We ran r2SCAN meta-GGA on V2Mn3Al3 (#71) and found that its ρλ figure of merit along the worst transport axis is 189 ×10⁻¹⁶ Ω m².
We ran r2SCAN meta-GGA on Y2Co17C (C2/m) and found that its ρλ figure of merit along the worst transport axis is 23.3 ×10⁻¹⁶ Ω m² and its spin polarization of the current is 63 %.
We ran r2SCAN meta-GGA on La2NiRh4Sb3 (#115) and found that its ρλ figure of merit along the worst transport axis is 46.3 ×10⁻¹⁶ Ω m² and its spin polarization of the current is 26 %.
We ran r2SCAN meta-GGA on HfZrMnRh (P4mm) and found that its ρλ figure of merit along the worst transport axis is 48.9 ×10⁻¹⁶ Ω m².